Calculations on Al(Me-amd)(CH3)2(ads) → Al(CH3)2(ads) + Me-amd(ads) on RuAl(110) (Al/Ru-terminated) (Me-amd: N,N'-dimethylacetamidinate) with r2SCAN+rVV10//rev-vdW-DF2 (remark: this method puts whole depositions too far uphill; the slab's lower magnetic state isn't used) yield an energy of reaction with all species adsorbed separately of -0.05 eV.

Calculations on the reaction Hf(N(CH3)2)4(NH2)* → Hf(N(CH3)2)3(NH2)* + N(CH3)2* on Hf/N-terminated HfN(100) with rev-vdW-DF2 (remark: this method puts whole depositions too far uphill) yield an energy of reaction with all species adsorbed separately of -0.40 eV.

With rev-vdW-DF2, we obtain for CHCF2(a) → CCF2(a) + H(a) on the Ir(100) facet (remark: not checked against measurements) an energy of reaction with all species adsorbed separately of -0.29 eV.

Calculations on the reaction O-GaMe2* + Me2NNH2 → O-GaMe(NHNMe2)* + CH4 (co-reactant's ligand exchange; following O-H* + GaMe3 → O-GaMe2* + CH4; the grafted Ga is bonded to one O and one OH of the surface) on α-cristobalite SiO2(101) with a single-silanol density of 4.9 nm⁻² (A_cell = 1.63 nm²) with HSE06-D3(BJ)//r2SCAN+rVV10 (remark: not checked against measurements) yield a reaction energy after byproduct desorption, relative to the separated reactants of -0.66 eV, a final-state energy with the by-product desorbed, referenced to the isolated reactants (best site found) of -0.84 eV, a ΔE (separated reactants → adsorbed products, before desorption) of -0.83 eV and an E_des of the gas-phase product of 0.17 eV.

Calculations on the reaction Sn-O + H2 → Sn-H + H-O of one molecule with one Sn-O bond in ZnSnO3 with an amorphous structure (reaction at one typical 2.18 Å bond, where the attacked Sn has 6 O ligands and the departing O binds 1 Zn and 2 Sn at 96° and 118° to that bond) with r2SCAN+rVV10 (remark: this method missed its lab check on reaction energies; a learned potential made the glass; the search is unsure in glasses with a metal; reducing the cations instead may be far more favourable; the molecule falls apart with no barrier) yield an energy change on reaction, starting from the free gas and the gas-free glass (negative when favoured) of 1.22 eV.

Calculations on the surface reaction SiCl(CH3)3_ads → SiCl(CH3)2_ads + CH3_ads over Cu(111) with optB88-vdW//rev-vdW-DF2 (remark: not checked against measurements) yield an energy of reaction with all species adsorbed separately of 0.67 eV.

With RPBE//rev-vdW-DF2, we obtain for the dissociation of adsorbed SiF2 into adsorbed SiF and adsorbed F on the Si-terminated (021) surface of ZrSi2 (c < a < b setting) (remark: not checked against measurements) an energy of reaction with all species adsorbed separately of -0.15 eV.

Calculations on the reaction Al(N(CH3)2)2(Me-amd)* → Al(N(CH3)2)(Me-amd)* + N(CH3)2* on Al/Cu-terminated θ-CuAl2(101) (Me-amd: N,N'-dimethylacetamidinate) with optB88-vdW//rev-vdW-DF2 (remark: this method puts whole depositions too far uphill) yield an energy of reaction with all species adsorbed separately of -0.28 eV.

With r2SCAN+rVV10, we obtain for the etch step (*C)3CH + I(g) → (*C)3C• + HI(g) (I• taking H) on diamond(111) fully terminated by H, one per top-layer C atom (0.88 nm² slab cell) (remark: not checked against measurements; without the halogen atom's spin-orbit coupling) a reaction energy ΔE = E(separated products) − E(separated reactants) of 0.97 eV.

With r2SCAN+rVV10//rev-vdW-DF2, we obtain for the reaction Co(cyclo[C(CHCH3)CHCHCHCH])* → Co* + cyclo[C(CHCH3)CHCHCHCH]* on Co/Si-terminated CoSi2(110) (remark: this method puts whole depositions too far uphill; the surface itself rearranges) an energy of reaction with all species adsorbed separately of -0.59 eV.

Calculations on the etch step (*Ge)GeHF2 → *GeF + GeHF(g) (GeHF leaving) on Ge(111) with a monolayer of H (one on each outermost Ge atom) (A_cell = 1.25 nm²) with rev-vdW-DF2//r2SCAN+rVV10 (remark: r2SCAN+rVV10 missed its lab check on desorption) yield a net energy change of the reaction ending in isolated products of 1.71 eV.

With optB88-vdW//rev-vdW-DF2, we obtain for AlH3(N(CH3)3)* → AlH2(N(CH3)3)* + H* on Al-terminated NiAl(100) (remark: this method puts whole depositions too far uphill) an energy of reaction with all species adsorbed separately of 0.06 eV.

Calculations on the etch step F2(g) → F (on 1 Cu) + F (on 3 Cu), with the surface's Cu-Cu and Cu-Cu formed, and Cu-Cu and Cu-Cu parted (F2 breaking its F-F bond) on bare (111) surface of Cu2O (A_cell = 1.24 nm²) with r2SCAN+rVV10 (remark: not checked against measurements; a state is metallic, and so sensitive to the k-mesh; the surface is metastable, as it has a lower form) yield a reaction energy from separated reactants to product of -5.99 eV.

With optB88-vdW//rev-vdW-DF2, we obtain for the reaction TiCp2(NH)* + H* → TiCp(NH)* + CpH* on N/Ti-terminated TiN(100) (remark: this method puts whole depositions too far uphill) an energy of reaction with all species adsorbed separately of 0.52 eV.

Calculations on the reaction Al(N(CH3)2)2(EtCp)* → Al(N(CH3)2)2* + (EtCp)* on Al-terminated Ni2Al3(10-11) with r2SCAN+rVV10//rev-vdW-DF2 (remark: this method puts whole depositions too far uphill; an adsorbate's ring lies on the surface, and has nearly left its metal) yield an energy of reaction with all species adsorbed separately of -0.40 eV.

With rev-vdW-DF2, we obtain for the breakup of surface-bound CCHC into adsorbed CHC and a C adatom on the (211) face of rhodium already carrying 19.7 oxygen atoms per square nanometer (slab cell with a surface area of 1.07 nm²) (remark: not checked against measurements; the surface itself rearranges; the layer rearranges into a higher form than its reference, and a lower one may exist; an adsorbed state may be short-lived; may include a further rebuilding of the surface) an energy of reaction with all species adsorbed separately of 0.45 eV.

Calculations on the ligand transfer F* + AlH(CH3)2 → H* + AlF(CH3)2, which hands H to a top Al atom (originally bonded to 4 F and 2 O) on amorphous AlOF (1.39 nm² cell) with r2SCAN+rVV10 (remark: not checked against measurements; one site of one small amorphous model; the ligand ends on another atom; the starting site has a lower form) yield a ΔEr from the lowest-energy bound state found to the separated products of 2.33 eV.

With r2SCAN+rVV10//rev-vdW-DF2, we obtain for CH3CH2I(a) → CH2CH2I(a) + H(a) on the Pt(111) facet (remark: not checked against measurements) an energy of reaction with all species adsorbed separately of -0.23 eV.

With RPBE//rev-vdW-DF2, we obtain for CH3OH* → CH2OH* + H* on Ru(0001) precovered with 1.3 hfac nm⁻² (1.59 nm² cell, hfac: hexafluoroacetylacetonate) (remark: not checked against measurements) an energy of reaction with all species adsorbed separately of 0.06 eV.

Calculations on the reaction CH3* + H* → CH2* + H2(g) (elimination from an adsorbed fragment; the group's H leaves with the other site's H) at two neighbouring atoms of a step's edge (C-CH3 and C-H) on otherwise hydrogen-terminated 4H-SiC(0001) surface with steps one bilayer high (in-plane supercell area 2.62 nm²) with HSE06-D3(BJ)//r2SCAN+rVV10 with a CCSD(T) cluster correction (remark: not checked against measurements) yield a ΔE to the non-interacting products (reaction energy) of 4.06 eV, an E_rxn, adsorbed final state, no desorption of 3.98 eV and a desorption energy of the gas-phase product of 0.08 eV.

Calculations on the reaction Zr(CH3CH(CH2)CH3)Br3* → Zr(CH3C(CH2)CH3)Br3* + H* on Al-terminated D023-ZrAl3(110) with r2SCAN+rVV10//rev-vdW-DF2 (remark: this method puts whole depositions too far uphill) yield an energy of reaction with all species adsorbed separately of 0.05 eV.

With rev-vdW-DF2, we obtain for the step in which adsorbed cyclo[CH2CH2CH2CH2CH] gives up H to the Si/Ti-terminated TiSi2(131) surface of the C54 phase (axes a < b < c), leaving cyclo[CH2CH2CH2CHCH]* (remark: not checked against measurements) an energy of reaction with all species adsorbed separately of 0.27 eV.

Calculations on SiHCl3(ads) → SiHCl2(ads) + Cl(ads) on MoSi2(112) (tetragonal, Si termination, Mo precoverage 19.4 nm⁻²) (slab cell with a surface area of 1.24 nm²) with optB88-vdW//rev-vdW-DF2 (remark: not checked against measurements; an adsorbed state may be short-lived; it may split as it lands; the surface itself rearranges; the layer rearranges into a lower form than its reference; a pose with a barely broken bond is lower) yield an energy of reaction with all species adsorbed separately of -3.24 eV.

Calculations on the Al(C2H5)3* + CuI* → Al(C2H5)3I* + Cu* step on the (001) facet of the η2 phase of CuAl with Al/Cu termination, Miller indices referred to axes b < c < a with rev-vdW-DF2 (remark: this method puts whole depositions too far uphill) yield an energy of reaction with all species adsorbed separately of 0.65 eV.